First-principles data

1. rhombohedral TiNb2Se6 (R-3): rev-vdW-DF2 average volume per atom 21.5 Å³ per atom